r2SCAN run on regular Si-O bond near the interface of nitrided SiO2 on Si(001), 0.9 Å into the amorphous SiO2 from interface 1, total charge 0, reaction: among the atoms of Si-O + H2, a step that breaks H-H and forms Si-H and O-H (remark: one path at one site in one model; not checked against measurements) finished: EIS relative to neutral site + H₂(g) = -0.01 eV, relative energy of the final state (zero: separated neutral site and H₂ gas molecule) = 2.33 eV
r2SCAN+rVV10 run on V_O near the Al₂O₃/GaN(0001) interface, 4.8 Å into the amorphous Al2O3 from interface 1, the Ga face, (0001), of GaN against Al2O3, total charge 0, reaction: the O vacancy + H2 → 2 H on its cations (remark: one path at one site in one model; not checked against measurements) finished: EIS relative to neutral site + H₂(g) = 0.97 eV, energy of the transition state with respect to the neutral site plus free H₂ = 1.96 eV, relative energy of the final state (zero: separated neutral site and H₂ gas molecule) = -0.15 eV
RPBE run on near-interface oxygen vacancy in a-HfO₂/a-InGaZnO₄, 6.7 Å into the amorphous InGaZnO4 from interface 2, total charge 0, reaction: the O vacancy + H2 → 2 H on its cations (remark: one path at one site in one model; may include a change elsewhere in the stack; the reactants have a lower arrangement; not checked against measurements) finished: EIS relative to neutral site + H₂(g) = 1.21 eV
r2SCAN+rVV10 run on near-interface V_O in a HfO₂/SiO₂/Si(110) heterostructure, 0.5 Å into the amorphous SiO2 from interface 1, the upper (110) face of Si against SiO2, total charge 0, reaction: Si-Si + H2 → Si-H + H-Si (remark: one path at one site in one model; not checked against measurements) finished: EIS relative to neutral site + H₂(g) = 0.72 eV, energy of the transition state with respect to the neutral site plus free H₂ = 1.89 eV, relative energy of the final state (zero: separated neutral site and H₂ gas molecule) = 0.01 eV
r2SCAN+rVV10 run on near-interface oxygen vacancy in a-HfO₂/a-In₃GaZn₂O₈, 2.9 Å into the amorphous In3GaZn2O8 from interface 1, total charge 0, reaction: the O vacancy + H2 → 2 H on its cations (remark: one path at one site in one model; the reactants have a lower arrangement; not checked against measurements) finished: EIS relative to neutral site + H₂(g) = 0.82 eV
r2SCAN+rVV10 run on ordinary Ga–O bond in the vicinity of the interface of amorphous Al₂O₃ on amorphous InGa₃Zn₂O₈, 0.9 Å into the amorphous InGa3Zn2O8 from interface 2, total charge 0, reaction: Ga-O + H2 → Ga-H + H-O (remark: one path at one site in one model; not checked against measurements) finished: EIS relative to neutral site + H₂(g) = 0.43 eV, energy of the transition state with respect to the neutral site plus free H₂ = 1.40 eV, relative energy of the final state (zero: separated neutral site and H₂ gas molecule) = 1.11 eV
r2SCAN run on intact Si–Si bond close to the Si₄O₅N₂/Si(001) interface, 1.0 Å into the Si from interface 1, total charge 0, reaction: Si-Si + H2 → Si-H + H-Si (remark: one path at one site in one model; not checked against measurements) finished: EIS relative to neutral site + H₂(g) = -0.03 eV, energy of the transition state with respect to the neutral site plus free H₂ = 2.10 eV, relative energy of the final state (zero: separated neutral site and H₂ gas molecule) = 0.43 eV
RPBE run on ordinary Zn-O bond in the near-interface region of a-SiO₂ on a-InGaZnO₄, model 2, 0.1 Å into the amorphous SiO2 from interface 1, total charge 0, reaction: Zn-O + H2 → Zn-H + H-O (remark: one path at one site in one model; may include a change elsewhere in the stack; not checked against measurements) finished: EIS relative to neutral site + H₂(g) = 0.55 eV, energy of the transition state with respect to the neutral site plus free H₂ = 1.93 eV, relative energy of the final state (zero: separated neutral site and H₂ gas molecule) = 0.55 eV
HISS run on ordinary Al–O bond in the vicinity of the interface of amorphous HfO₂ on amorphous Al₂O₃, 1.3 Å into the amorphous Al2O3 from interface 1, total charge 0, reaction: Al-O + H2 → Al-H + H-O (remark: one path at one site in one model; the bonds that change differ from those named; not checked against measurements) finished: EIS relative to neutral site + H₂(g) = 0.83 eV, energy of the transition state with respect to the neutral site plus free H₂ = 2.20 eV, relative energy of the final state (zero: separated neutral site and H₂ gas molecule) = 1.59 eV
r2SCAN run on near-interface oxygen vacancy in a-Al₂O₃/a-In₃GaZn₂O₈, 0.4 Å into the amorphous In3GaZn2O8 from interface 1, total charge 0, reaction: the O vacancy + H2 → 2 H on its cations (remark: one path at one site in one model; not checked against measurements) finished: EIS relative to neutral site + H₂(g) = 0.32 eV, energy of the transition state with respect to the neutral site plus free H₂ = 1.06 eV, relative energy of the final state (zero: separated neutral site and H₂ gas molecule) = -0.22 eV
RPBE run on regular Al-O bond near the interface of orthorhombic Hf0.5Zr0.5O2(100) on amorphous Al2O3, 1.1 Å into the amorphous Al2O3 from interface 1, total charge 0, reaction: Al-O + H2 → Al-H + H-O (remark: one path at one site in one model; an end point may not be fully relaxed; not checked against measurements) finished: EIS relative to neutral site + H₂(g) = 2.30 eV, energy of the transition state with respect to the neutral site plus free H₂ = 2.88 eV, relative energy of the final state (zero: separated neutral site and H₂ gas molecule) = 2.69 eV
HSE06 run on a regular Zn-O bond near the interface of amorphous Al2O3 on amorphous InGaZn4O7, 0.1 Å into the amorphous InGaZn4O7 from interface 2, total charge 0, reaction: Zn-O + H2 → Zn-H + H-O (remark: one path at one site in one model; not checked against measurements) finished: EIS relative to neutral site + H₂(g) = 0.73 eV, energy of the transition state with respect to the neutral site plus free H₂ = 1.65 eV, relative energy of the final state (zero: separated neutral site and H₂ gas molecule) = 0.52 eV
HSE06 run on ordinary Zn–O bond in the vicinity of the interface of amorphous HfO₂ on amorphous InGaZn₄O₇, 0.2 Å into the amorphous HfO2 from interface 1, total charge 0, reaction: Zn-O + H2 → Zn-H + H-O (remark: one path at one site in one model; an end point may not be fully relaxed; the reactants have a lower arrangement; not checked against measurements) finished: EIS relative to neutral site + H₂(g) = 2.00 eV
r2SCAN+rVV10 run on an O vacancy near the interface of amorphous HfO2 on amorphous In2O3, 6.5 Å into the amorphous In2O3 from interface 2, total charge 0, reaction: the O vacancy + H2 → 2 H on its cations (remark: one path at one site in one model; not checked against measurements) finished: EIS relative to neutral site + H₂(g) = 0.89 eV, energy of the transition state with respect to the neutral site plus free H₂ = 1.35 eV, relative energy of the final state (zero: separated neutral site and H₂ gas molecule) = 0.60 eV
HSE06 run on O vacancy near the interface of orthorhombic Hf₀.₅Zr₀.₅O₂(100) on amorphous SiO₂, 0.3 Å into the orthorhombic Hf0.5Zr0.5O2 from interface 1, total charge 0, reaction: the O vacancy + H2 → 2 H on its cations (remark: one path at one site in one model; the bonds that change differ from those named; the reactants have a lower arrangement; not checked against measurements) finished: EIS relative to neutral site + H₂(g) = 0.56 eV
HSE06 run on ordinary Ga–O bond in the vicinity of the interface of amorphous HfO₂ on amorphous InGa₃Zn₂O₈, 2.2 Å into the amorphous InGa3Zn2O8 from interface 1, total charge 0, reaction: Ga-O + H2 → Ga-H + H-O (remark: one path at one site in one model; the bonds that change differ from those named; not checked against measurements) finished: EIS relative to neutral site + H₂(g) = 0.43 eV, energy of the transition state with respect to the neutral site plus free H₂ = 1.75 eV, relative energy of the final state (zero: separated neutral site and H₂ gas molecule) = 0.25 eV
r2SCAN+rVV10 run on ordinary bond between two C atoms close to where SiO₂ meets the polar faces of 4H-SiC (interface model 4), 1.1 Å into the 4H-SiC from interface 1, the Si face, (0001), of 4H-SiC against SiO2, total charge 0, reaction: C-C + H2 → C-H + H-C (remark: one path at one site in one model; not checked against measurements) finished: EIS relative to neutral site + H₂(g) = 0.03 eV, energy of the transition state with respect to the neutral site plus free H₂ = 3.34 eV, relative energy of the final state (zero: separated neutral site and H₂ gas molecule) = -0.15 eV
HSE06 run on O vacancy near the interface of the (001) face of monoclinic HfO₂ on amorphous SiO₂, 2.2 Å into the amorphous SiO2 from interface 1, total charge 0, reaction: Si-Si + H2 → Si-H + H-Si (remark: one path at one site in one model; an end point may not be fully relaxed; may include a change elsewhere in the stack; not checked against measurements) finished: EIS relative to neutral site + H₂(g) = 0.02 eV
r2SCAN run on near-interface V_O in a Hf₀.₅Zr₀.₅O₂/SiO₂/Si(001) heterostructure, 0.1 Å into the amorphous Hf0.5Zr0.5O2 from interface 2, the first interface of SiO2 with Hf0.5Zr0.5O2, total charge 0, reaction: the O vacancy + H2 → 2 H on its cations (remark: one path at one site in one model; not checked against measurements) finished: EIS relative to neutral site + H₂(g) = 1.10 eV, energy of the transition state with respect to the neutral site plus free H₂ = 1.23 eV, relative energy of the final state (zero: separated neutral site and H₂ gas molecule) = -0.59 eV
r2SCAN run on near-interface oxygen vacancy in a-Al₂O₃/a-InGaZnO₄, 0.4 Å into the amorphous Al2O3 from interface 2, total charge 0, reaction: the O vacancy + H2 → 2 H on its cations (remark: one path at one site in one model; the H2 is bound to the site; the start is hardly a minimum; not checked against measurements) finished: EIS relative to neutral site + H₂(g) = 1.31 eV
r2SCAN run on an O vacancy near the interface of GeO2 on Ge(001), 2.1 Å into the amorphous GeO2 from interface 1, total charge 0, reaction: Ge-Ge + H2 → Ge-H + H-Ge (remark: one path at one site in one model; may include a change elsewhere in the stack; not checked against measurements) finished: EIS relative to neutral site + H₂(g) = 0.18 eV, energy of the transition state with respect to the neutral site plus free H₂ = 2.72 eV, relative energy of the final state (zero: separated neutral site and H₂ gas molecule) = 0.76 eV
RPBE run on O vacancy near the interface of SiO₂ on Si-strained Si₀.₅Ge₀.₅(001), 0.9 Å into the Si0.5Ge0.5 from interface 1, total charge 0, reaction: Si-Si + H2 → Si-H + H-Si (remark: one path at one site in one model; the reactants have a lower arrangement; not checked against measurements) finished: EIS relative to neutral site + H₂(g) = 0.48 eV
r2SCAN+rVV10 run on near-interface oxygen vacancy in a-Al₂O₃/a-SiO₂, 6.1 Å into the amorphous SiO2 from interface 1, total charge 0, reaction: among the atoms of Si-Si + H2, a step that breaks H-H and forms Si-H and Si-H (remark: one path at one site in one model; may include a change elsewhere in the stack; not checked against measurements) finished: EIS relative to neutral site + H₂(g) = -0.13 eV, relative energy of the final state (zero: separated neutral site and H₂ gas molecule) = -3.04 eV
HSE06 run on regular Ga-O bond near the interface of amorphous SiO2 on β-Ga2O3(010), 1.5 Å into the β-Ga2O3 from interface 1, total charge 0, reaction: Ga-O + H2 → Ga-H + H-O (remark: one path at one site in one model; not checked against measurements) finished: EIS relative to neutral site + H₂(g) = 0.98 eV, energy of the transition state with respect to the neutral site plus free H₂ = 2.21 eV, relative energy of the final state (zero: separated neutral site and H₂ gas molecule) = 1.50 eV